Computed values

Q: What does r²SCAN+rVV10 give for a C atom (bonded to 2 H, C and Sn; one of 4 alike) of gaseous tetraethyltin (SnEt4) (free molecule)?
A: The d(C–H) is 1.09 angstrom, the d_C-C is 1.53 angstrom and the d(C–Sn) is 2.17 angstrom.

Task: estimate the r²SCAN+rVV10 result for a C atom (bonded to 3 H and C; one of 6 alike) of gaseous tris(acetylacetonato)aluminium (Al(acac)3) (free molecule).
Answer: d(C–H) 1.09 angstrom and d_C-C 1.50 angstrom

Task: estimate the r²SCAN+rVV10 result for a C atom (in C4H4S; bonded to H and 2 C, and to Mo of the surface; C-C 1.43 to 1.44 Å, C-surface Mo 2.25 Å) of reacted thiophene (rearranged) on bare (110)-oriented molybdenum surface (surface coverage 0.89 nm⁻²) (remark: other products may be lower).
Answer: d(C–H) 1.09 angstrom and vertical distance above the highest heavy atom of the adsorbate-free surface 2.3 angstrom

Q: What does r²SCAN+rVV10 give for a C atom (bonded to H, C and N; 4.3 Å above the adsorbate-free surface's top heavy atom) of intact adsorbed imidazole on pristine TiN (100) facet (surface coverage 0.86 nm⁻²)?
A: The d(C–H) is 1.08 angstrom, the d_C-C is 1.37 angstrom and the d(C–N) is 1.37 angstrom.

Q: What does r²SCAN+rVV10 give for a C atom (in C7H11HfN; bonded to H, 2 C and Hf; one of 5 alike) of the adsorbed product of the step O-H* + O-Hf(C5H5)(NMe2)2* → (O)2Hf(C5H5)(NMe2)* + HNMe2 (earlier: HfCp(NMe2)3 binds at O-H and loses NMe2 as HNMe2) on am-SiO2 with a surface OH concentration of 4.1 per nm² (surface coverage 0.69 nm⁻²) (remark: one small patch, and a learned potential made the glass; the surface is metastable, as it has a lower form; the product may have lower forms)?
A: The d(C–H) is 1.08 angstrom, the d_C-C is 1.42 angstrom, the d(C–Hf) is 2.51 angstrom and the vertical distance above the highest heavy atom of the adsorbate-free surface is 2.9 angstrom.

Task: estimate the r²SCAN+rVV10 result for a C atom (in C2H5S; bonded to 3 H and C) of the adsorbed product of the step OH* + EtSH → SEt* + H2O on hydroxylated bixbyite In2O3(111) surface with 3.4 bridging OH groups per nm² (surface coverage 0.56 nm⁻²) (remark: the product may have lower forms).
Answer: d(C–H) 1.09 angstrom, d_C-C 1.52 angstrom and vertical distance above the highest heavy atom of the adsorbate-free surface 2.4 angstrom

Task: estimate the r²SCAN+rVV10 result for a C atom (bonded to H and 2 C) of intact adsorbed hexafluoroacetylacetone (enol) on am-HfO2 with a surface OH concentration of 6.7 per nm² (surface coverage 0.84 nm⁻²) (remark: one small patch, and a learned potential made the glass; at best metastable, as a reacted form is lower; a bond of the surface opens).
Answer: d(C–H) 1.08 angstrom, lower end of the C–C bond-length range 1.34 angstrom, d_max(C–C) 1.49 angstrom and vertical distance above the highest heavy atom of the adsorbate-free surface 0.0 angstrom

Task: estimate the HSE06 at r²SCAN's lattice result for the carbon interstitial complexed with the hydrogen interstitial in diamond cubic Si (space group Fd-3m) (defect charge 0, C1 point symmetry).
Answer: length of the C–H bond at the defect center in a supercell of 64 lattice sites with single-k-point sampling 1.100 angstrom

Q: What does r²SCAN+rVV10 give for a C atom (bonded to 3 H and C; one of 2 alike) of gaseous diethyltellurium (TeEt2) (free molecule)?
A: The d(C–H) is 1.09 angstrom and the d_C-C is 1.52 angstrom.

Task: estimate the r²SCAN+rVV10 result for a C atom (bonded to 3 H and Si; one of 3 alike) of intact adsorbed SiMe3(NMe2) on pristine GaAs (110) facet (surface coverage 0.74 nm⁻²).
Answer: d(C–H) 1.09 angstrom, d(C–Si) 1.86 angstrom and vertical distance above the highest heavy atom of the adsorbate-free surface 3.3 angstrom

Task: estimate the r²SCAN+rVV10 result for a C atom (bonded to 3 H and C; one of 6 alike) of gaseous tris(acetylacetonato)indium (In(acac)3) (free molecule).
Answer: d(C–H) 1.09 angstrom and d_C-C 1.50 angstrom

Q: What does r²SCAN+rVV10 give for a C atom (bonded to H, 2 C and Hf; one of 9 alike) of intact adsorbed HfCp2Cl2 on bare (0001)-oriented ruthenium surface (surface coverage 0.99 nm⁻²) (remark: at best metastable, as a reacted form is lower)?
A: The d(C–H) is 1.08 angstrom, the lower end of the C–C bond-length range is 1.40 angstrom, the d_max(C–C) is 1.42 angstrom, the d(C–Hf) is 2.57 angstrom and the vertical distance above the highest heavy atom of the adsorbate-free surface is 3.3 angstrom.

Q: What does r²SCAN+rVV10 give for a C atom (bonded to 2 H, O and C) of intact adsorbed EtOH on bare Co(0001) (coverage 1.19 per nm²)?
A: The d(C–H) is 1.09 angstrom, the d(C–O) is 1.45 angstrom, the d_C-C is 1.51 angstrom and the vertical distance above the highest heavy atom of the adsorbate-free surface is 3.2 angstrom.

Task: estimate the r²SCAN+rVV10 result for a C atom (in C4H10AlO; bonded to H, O and 2 C) of reacted AlMe2(OiPr) (split into C4H10AlFO (with F from the slab, on F) and CH3 (on Si)) on β-Si3N4(0001) with 6.0 F and 6.0 NH per nm² (surface coverage 0.67 nm⁻²) (remark: other products may be lower).
Answer: d(C–H) 1.10 angstrom, d(C–O) 1.42 angstrom, d_C-C 1.52 angstrom and vertical distance above the highest heavy atom of the adsorbate-free surface 2.9 angstrom

Q: What does r²SCAN+rVV10 give for a C atom (bonded to 3 H and S) of intact adsorbed MeSO3H on bare Cu(111) (coverage 1.14 per nm²)?
A: The d(C–H) is 1.09 angstrom, the d(C–S) is 1.76 angstrom and the vertical distance above the highest heavy atom of the adsorbate-free surface is 3.5 angstrom.

Task: estimate the r²SCAN+rVV10 result for a C atom (in CH3Al; bonded to 3 H and Al) of the adsorbed product of the step O-H* + O-AlMe2* → (O)2AlMe* + CH4 (earlier: AlMe3 monomer binds at O-H and loses Me as CH4) on hydroxylated α-Al2O3(0001), with 15.3 bridging OH per nm² (coverage 0.73 per nm²) (remark: the product may have lower forms).
Answer: d(C–H) 1.09 angstrom, d(C–Al) 1.94 angstrom and vertical distance above the highest heavy atom of the adsorbate-free surface 3.0 angstrom